Calculations on SnCo2Ti in #123 (+0.5% biaxial strain parallel to (001)) with r2SCAN (remark: without LO-TO splitting) yield a highest optical phonon frequency at Γ of 310 1/cm. With SevenNet-0 (machine-learned potential), we obtain for Ag2PbS2 in #141 a volume per atom of 24 Å^3/atom.